First-principles data

crystal, space group, system, functional, result
hexagonal ZnCsP, P6_3/mmc, (11-22)-oriented surface, DFT (r2SCAN), ionisation energy 2.76 eV
orthorhombic Al2Si2O7, Pnma, (110)-oriented surface, DFT (r2SCAN), surface energy σ 1.09 J/m^2